## w-CoO(0001) with a bridging OH density of 5.7 × 10¹⁴ cm⁻² (Co native oxide model), reaction [C4H9S]* + MoCl5 → Cl* + [C4H9S]MoCl4 at a full inhibitor layer of butanethiol (bound by BuSH + OH* → C4H9S* + H2O; 5.7 per nm²), surface cell area 1.40 nm², p = 10 Pa
transition-state theory on r2SCAN+rVV10 results
remark: not checked against measurements; from a constrained structure, not a true saddle; in the adsorbed product the ligand only bridges to the surface; its electronic state is in doubt; other bonds change too; the separated products may be too high; the top may be a constrained point on the way into the layer; with estimated vibrations
log10(net TOF / s⁻¹) at 250 °C, without competing reactions: -15.9
log10(net TOF / s⁻¹) at 400 °C, without competing reactions: -12.5
log10(net TOF / s⁻¹) at 550 °C, without competing reactions: -10.4